* tetragonal LaPd<sub>4</sub>Zn<sub>8</sub> (space group I4/mmm): r²SCAN reflectance at a wavelength of 450 nm 54 %, reflectance at a wavelength of 550 nm 61 %, reflectance at a wavelength of 633 nm 69 %, reflectance at a wavelength of 650 nm 70 %
* orthorhombic Rb<sub>2</sub>HfS<sub>4</sub> (space group Pbca): r2SCAN+rVV10 mean net atomic charge of Rb from Bader analysis 0.82 e, mean net atomic charge of Hf from Bader analysis 2.21 e, mean net atomic charge of S from Bader analysis -0.97 e
* Ni9SiSb2 (space group P4/mmm): r²SCAN ε<sub>2</sub> at 3 eV excluding the intraband (Drude) term 9.4, ε<sub>2</sub> at 5 eV excluding the intraband (Drude) term 8.4
* tetragonal TiNbFe<sub>2</sub> (space group P4/mmm): r²SCAN titanium 3d density of states at the Fermi energy per eV per titanium atom 0.43, niobium 4d density of states at the Fermi energy per eV per niobium atom 0.70, iron 3d density of states at the Fermi energy per eV per iron atom 0.90